DFT results

Formula  Symmetry  Case  Theory  Remark  Computed Eg^dir [eV]
CsRbOsO4  I-4  (100) surface, 13.2 Å film  HSEsol+SOC  -  2.353
(110) orthorhombic SnCuScSe2Te surface  Cmcm  11.3 Å thick film  r2SCAN+SOC  -  1.011
hexagonal tungsten ditelluride  P-6m2  ultrathin sheet, 1 ML  HISS+SOC  -  1.067
tetragonal MgK2H4  I4/mmm  -  optB88-vdW  -  4.032
(100) orthorhombic Cd2MgS2Se surface  Imm2  4.1 Å thick film  r2SCAN meta-GGA  -  2.789
(10-10) trigonal SrRa2Po3 surface  P-3m1  13.1 Å thick film  HISS  doubtful: the cell's symmetry or starting geometry may have kept it from a lower structure  1.312
RhAsTe  P21/c  (010) surface, 12.3 Å film  HSE06 hybrid DFT  -  0.483
(010) monoclinic CdMgTe2 surface  Cm  9.2 Å thick film  HSE06 hybrid DFT  -  2.768
(110) orthorhombic GaInSSe surface  Pmn2_1  11.8 Å thick film  SCAN+rVV10  doubtful: the cells may differ in a second way, such as a distortion that only some of them made, so their differences needn't come from the stated change  2.007
(11-20) hexagonal ZnKSb surface  P-6m2  4.5 Å thick film  r2SCAN+SOC  -  1.313
(11-20) trigonal BiZnSrH surface  P3m1  13.5 Å thick film  HSE06 hybrid DFT  -  1.748
(100) monoclinic Al2Ga3InP6 surface  C2  17.6 Å thick film  HSE06 hybrid DFT  -  1.778